At the RPBE on r²SCAN geometries level, substitutional indium on an titanium site in a-TiN (mean of the per-site values) (remark: not checked against measurements; a learned potential made the glass) shows an E_sub (vs. bulk In and bulk Ti) of 4.18 eV.
At the r²SCAN-D4//ωB97X-D3(BJ) level, the gas-phase dissociation SnHMe2 → SnMe2 + H (remark: not checked against measurements) shows an energy required to break the bond at T = 0 K of 2.04 eV.
At the HSE06 on r²SCAN geometries level, an O atom (bonded to 2 In and 2 Zn; 3.06 Å from the defect) at interstitial H (charge -1; as a hydroxyl; nearest metals Zn at 2.5 Å, In at 2.6 Å, In at 2.6 Å, Ga at 2.7 Å and Zn at 2.9 Å) in a-InGaZnO (In:Ga:Zn = 5:1:6) (remark: such values missed their lab check; a learned potential made the glass; it may ionize in a larger cell; metals trap two of the electrons, and in HSE06 such forms are almost never as stable as charge +1) shows a NQCC C_Q for ¹⁷O of 4.08 MHz.
According to transition-state theory on r²SCAN+rVV10, the reaction Si-H* + HfCl4 → Si-Cl* + HfHCl3 (ligand's swap with surface hydrogen) on silicon (100)-(2×1) surface, dimer dangling bonds each saturated by one H (surface cell area 1.18 nm²) (remark: not checked against measurements; the products lie above the transition state) has a lg(r/s⁻¹) per free surface site, gas → TS, 1 Torr, 100 °C of -9.6, a lg(r/s⁻¹) per free surface site, gas → TS, 1 Torr, 200 °C of -7.5, a lg(r/s⁻¹) per free surface site, gas → TS, 1 Torr, 300 °C of -6.0, a lg(r/s⁻¹) per free surface site, gas → TS, 1 Torr, 400 °C of -5.0, a base-10 logarithm of the rate constant (s⁻¹) at 100 °C, with the adsorbed state as the initial state of -3.3 and a base-10 logarithm of the rate constant (s⁻¹) at 200 °C, with the adsorbed state as the initial state of 0.0.
At the PBE0-D3(BJ)//ωB97X-D3(BJ) level, the SiHFBr + Cl⁻ channel of DEA to gaseous SiHFClBr (remark: not checked against measurements) shows an Eth (thermochemical, 0 K) of 1.18 eV.
According to r2SCAN, Bi_{Hf} in monoclinic hafnium dioxide (space group P21/c, #14) (total magnetization (μB): 0 for q = +1, 1 for q = 0) (remark: one charge is never the lowest (negative U); such values missed their lab check) has a luminescence band width at 0 K for capture of an electron by the defect with charge +1 of 0.60 eV.
According to optB88-vdW//rev-vdW-DF2, the reaction Al(N(CH3)2)2(CH3O)* → Al(N(CH3)2)(CH3O)* + N(CH3)2* on Al-terminated Al3Ta(110) (remark: this method puts whole depositions too far uphill) has a reaction energy relative to isolated adsorbed species, without coadsorbate interactions of 0.58 eV.
According to r²SCAN with spin–orbit coupling + Boltzmann transport with a constant mean free path, HfPtAl (space group P-62m) (r2SCAN structure) (remark: not checked against measurements) has an orbital MR (B ⊥ I, Bλ = 100 T nm, three-axis average) of 1.2 %, an orbital MR (B ⊥ I, Bλ = 1000 T nm, three-axis average) of 34 %, a longitudinal orbital MR (three-axis average, field × mean free path = 100 T nm) of 0.62 % and a longitudinal orbital MR (three-axis average, field × mean free path = 1000 T nm) of 14 %.
According to r²SCAN on r²SCAN+rVV10 geometries, a vacuum-separated Hf0.5Zr0.5O2 (010) slab containing 6 cation planes and constructed from the nonpolar orthorhombic structure (space group Pbcn) (Miller indices referred to a 4.9 × 5.7 × 5.2 Å cell, alternating Hf and Zr planes, 2 H2O adsorbed per 26 Å² cell on each surface) (remark: not checked against measurements) has an E(parent bulk) − E(monoclinic P21/c bulk) of 107.4 meV per cation.
At the B2GP-PLYP-D3(BJ)//ωB97X-D3(BJ) level, ion-pair production in the gas phase (e + SiH2I → SiHI⁺ + H⁻ + e) (remark: not checked against measurements) shows an Eth (thermochemical, 0 K) of 10.63 eV.
According to optB88-vdW//rev-vdW-DF2, the elementary step CH2CHC* → CHCHC* + H* at the Co/Si-terminated (100) surface of CoSi (remark: the same calculation in rev-vdW-DF2 missed its lab check; the saddle is mainly another motion than the bond's breaking) has an intrinsic activation energy of the surface step, from the adsorbed reactant of 0.91 eV.
At the r2SCAN level, the bcc Mo(110) / 3 atomic planes of O-terminated monoclinic MoO2(010) / bcc Mo(110) junction (written from the bottom layer up, lattice-matched with 12:3:12 surface cells, strains up to 2.8%, close-packed rows misoriented by 12° at the lower interface and 12° at the upper) (remark: an idealized interface; a layer is distorted or partly rebuilt; a lower structure may exist) shows a σ_Bader(Mo, bottom) of 6.0 e/nm², a MoO2 net Bader charge per unit interface area of -11.9 e/nm² and a net charge per unit area of the top Mo from Bader analysis of 6.0 e/nm².
At the r²SCAN+rVV10//rev-vdW-DF2 level, the elementary step MoOCl2* → MoOCl* + Cl* on Si-terminated MoSi2(10-11) (hexagonal phase) (remark: this method puts whole depositions too far uphill) shows a reaction energy relative to isolated adsorbed species, without coadsorbate interactions of -0.12 eV.
According to RPBE//r²SCAN+rVV10, the reaction Mo(C6H6)2 → C12H11Mo* + H* (by C-H scission) on bare Pt(111) (1.07 nm² cell) (remark: not checked against measurements; its electronic state is in doubt) has a reaction energy with the products still adsorbed and the surface annealed, referenced to the separated reactants of 0.40 eV.
At the optB88-vdW//rev-vdW-DF2 level, MoF6 adsorbed on the Mo (111) facet (remark: the same calculation in rev-vdW-DF2 missed its lab check) shows an energy of adsorption (negative = exothermic) of -3.51 eV and a formation energy, ΔE_form, using solid Mo, HF gas and H2 gas as references of -5.39 eV.
At the dielectric-dependent range-separated hybrid r²SCAN level, a single Cl atom adsorbed on free-standing puckered SnSe monolayer (remark: one charge is never the lowest in HSE06 (negative U); such values missed their lab check) shows an E(+/0) - E_VBM of 0.71 eV, an E_CBM - E(+/0) of 1.48 eV, an ε(+1/0) vs. vacuum of -4.38 eV, an E(0/−) - E_VBM of 0.70 eV, an E_CBM - E(0/−) of 1.49 eV and an ε(0/-1) vs. vacuum of -4.38 eV.